Computed values

We ran DFT (r2SCAN) on Ba2RhTaO6 (Fm-3m) and found that its bulk modulus K is 178 GPa. We ran r2SCAN+rVV10 on HfTi2Fe6Si3 (Immm) and found that its bulk modulus K is 248 GPa. When TaMnFeSi (F-43m) is calculated with DFT (r2SCAN), the bulk modulus K is 271 GPa. When Mg5Bi2Te2 (P-3m1) is calculated with r2SCAN+rVV10, the bulk modulus K is 28 GPa.